As4 Mg3 Sb2 (space group #215) was studied in rVV10, where its density of states within about 0.4 eV of the Fermi level equals 0.274 states/eV per atom.
Within PBE+D3(BJ), a sheet of Te2 Ti1 (bilayer, parallel stacking, Te over Te) is found to have a work function of 4.8 eV.